Computed values

1. bare β-Ga2O3(010), reaction Ga* + SiF4(g) → [1 Si in Ga's place, with 1 F adsorbed]* + GaF3(g) at a top Ga atom (originally bonded to 3 O), 1.37 nm² cell: rev-vdW-DF2//r²SCAN+rVV10 (remark: not checked against measurements; the surface is metastable, as it has a lower form) reaction energy ΔE of the surface conversion 0.23 eV
2. zinc-blende CdS in F-43m, Ni on Cd's site: DFT-HSE06 (remark: this method missed its lab check) only thermodynamically stable charge state 0.00 e
3. gas-phase reaction e + ScCl2(NCO) → NCO⁺ + ScCl2 + 2e: PBE0-D3(BJ)//ωB97X-D3(BJ) (remark: not checked against measurements) 0 K thermochemical threshold energy 16.98 eV
4. an adatom of Mo on free-standing monolayer phosphorene: r²SCAN+rVV10 charge state with the lowest formation energy at midgap E_F 0.00 e
5. fragmentation of surface-bound Mo(HCl)NCl4 into surface-bound MoNCl4 and HCl on the (001) face of beta-Mo2N terminated by molybdenum and nitrogen: harmonic transition-state theory on RPBE//rev-vdW-DF2 (remark: only an estimate, as no saddle converged) log10 k_f(200 °C) in s⁻¹ 13.0, log10 k_f(300 °C) in s⁻¹ 13.1, log10 k_f(400 °C) in s⁻¹ 13.1, log10(k_rev/s⁻¹) at 300 °C, per site at unit coverages 5.0
6. N interstitial in an o-phase Hf0.5Zr0.5O2 MIM capacitor (W(001) electrodes), 1.5 Å from the electrode's outer plane at interface 1, 7.5×10¹³ per cm²: DFT-r2SCAN (remark: one site in one model) number of electrons donated to the metal gate by the defect, Bader partitioning -1.25, N–W bond length, the shortest bond of the N atom 1.95 Å, Bader charge of the N atom -1.64 e
7. aqueous reaction [GaF4(H2O)2]⁻ (OC-6, S = 0) → [GaF4(H2O)]⁻ (TBPY-5, S = 0), balanced by liquid water: PBE0-D3(BJ)/SMD//B3LYP-D4 with no outer waters (remark: not checked against measurements) standard Gibbs energy change at 25 °C -10.8 kJ mol⁻¹
8. one In adatom on free-standing monolayer 1H-MoS2 with three vacant S columns around one ring: RPBE on r²SCAN+rVV10 geometries (remark: not checked against measurements) E_b for penetration through the sheet, from the landing site 2.96 eV, penetration barrier through the sheet from the most stable site 2.96 eV
9. intermediate complex in the ligand exchange RhCl(CO)2 + SiH(CH3)3 → RhH(CO)2 + SiCl(CH3)3 in the gas phase, singlet, whose only reacting bonds are the old Rh-Cl and the new Rh-H: ωB97M-V//ωB97X-D3(BJ) (remark: not checked against measurements) 298 K enthalpy referenced to the isolated reactants -100.0 kJ mol⁻¹
10. V_O + 2 H near the a-Al2O3/a-InGa3Zn2O8 interface, 0.3 Å into the amorphous InGa3Zn2O8 from interface 1: HISS (remark: one site in one model; one charge is only metastable; the glass itself may hold the carrier; the same calculation in HSE06 missed its lab check) (+2/0) charge transition level above the VBM of amorphous InGa3Zn2O8 3.97 eV
11. gas-phase ion-pair formation e⁻ + SeMe(CF3) → Se(CF3)⁻ + CH3⁺ + e⁻: CCSD(T)//ωB97X-D3(BJ) (remark: not checked against measurements) 0 K thermochemical threshold energy 9.66 eV
12. the aqueous cleavage of the Ga-N bond of [Ga(OH)3-NH2]⁻ (a cluster model of GaN in an alkali) by H3PO4, 3 further explicit waters, etchant at 1 mol/L, a path on which the metal first binds the new group: B3LYP-D4/C-PCM (remark: this method missed its lab check; the metal has fewer neighbors than in many solids, so may react far more easily than its film; the metal may hold too few waters; ωB97M-V's barriers on metals are below measured ones) rise in G at 25 °C evaluated between the same two points as the ωB97M-V barrier 44.7 kJ mol⁻¹